DFT results

r²SCAN+D3(BJ) run on trigonal TiSn4S5Se5 (space group P3m1) finished: theoretical largest spacing between adjacent energy levels near the Fermi level = 0.513 eV, theoretical energy gap between occupied and unoccupied states = 0.513 eV
r2SCAN meta-GGA run on orthorhombic Ta2Au (space group Fmmm) finished: E_f = -0.11 eV/atom
r2SCAN meta-GGA run on orthorhombic SrHfO3 (space group Pnma), Mg_Hf, 1 out of 8 finished: ΔE_sub = 8.36 eV
rVV10 run on monoclinic SnGe7Se7Te (space group Pm), neutral Cu_i, pure-element reservoirs, 32-atom supercell finished: E_form = 0.99 eV